Within transition-state theory on rev-vdW-DF2//r2SCAN+rVV10, the reaction [C4H9S]* + Ru(tmm)(CO)3 → [C4H9S]Ru(tmm)(CO)2* + CO (Ru(tmm)(CO)3 = tricarbonyl(trimethylenemethane)ruthenium) at a full inhibitor layer of butanethiol (bound by BuSH + OH* → C4H9S* + H2O; 5.6 per nm²), less one molecule per cell, on Cu2O(100) with 5.6 bridging OH/nm² (model of native copper oxide) (1.43 nm² cell, gas at 10 Pa) (remark: not checked against measurements; from a constrained structure, not a true saddle; the final products' energy is unknown; with estimated vibrations) is found to have a log10 of net reaction events per site per second at 150 °C, disregarding competing reactions of -48.3, a log10 of net reaction events per site per second at 250 °C, disregarding competing reactions of -39.3 and a log10 of net reaction events per site per second at 350 °C, disregarding competing reactions of -33.2.

The reaction MoCl5 → MoCl4* + Cl* at a full inhibitor layer of 3-hexyne (bound by hexyne → C6H9* + ½ H2; 2.7 per nm²) on bare Cu(111) (1.48 nm² cell, gas at 10 Pa) was studied in transition-state theory on optB88-vdW//r2SCAN+rVV10 (remark: not checked against measurements; from a constrained structure, not a true saddle; the inhibitors move aside, over an unknown barrier; the product can fall back, so it assumes a further step that takes 1 s; with estimated vibrations), where its log10 of net reaction events per site per second at 250 °C, disregarding competing reactions equals 2.4, its log10 of net reaction events per site per second at 400 °C, disregarding competing reactions equals 1.3 and its log10 of net reaction events per site per second at 550 °C, disregarding competing reactions equals -1.3.